{"formula": "orthorhombic iron nickel boride Fe7NiB4", "sg": "Amm2", "case": "at 2.5 GPa", "xc": "PBEsol", "total magnetic moment per atom [μB/atom]": 1.08}
{"formula": "NiAs-type MnSe", "sg": "P63/mmc", "case": "-1% biaxial strain in the (0001) plane", "xc": "PBE", "total magnetic moment per atom [μB/atom]": 0.00}
{"formula": "tetragonal strontium hafnium manganese oxide Sr2HfMnO6", "sg": "P4/mmm", "case": "+2.4% biaxial strain in the (001) plane", "xc": "PBEsol", "remark": "not the ground state", "total magnetic moment per atom [μB/atom]": 0.30}
{"formula": "VSSe", "case": "sheet, -0.5% biaxial strain in its plane", "xc": "PBE", "total magnetic moment per atom [μB/atom]": 0.15}
{"formula": "SnReS2Te2", "sg": "P-6m2", "xc": "PBE", "total magnetic moment per atom [μB/atom]": 0.03}
{"formula": "monoclinic Mn3OF5", "sg": "C2/m", "xc": "r2SCAN", "total magnetic moment per atom [μB/atom]": 1.56}
{"formula": "Y2Mn12GaGe11", "sg": "P6mm", "xc": "PBE", "total magnetic moment per atom [μB/atom]": 0.89}
{"formula": "KScRu2O6", "sg": "Amm2", "xc": "r2SCAN", "total magnetic moment per atom [μB/atom]": 0.40}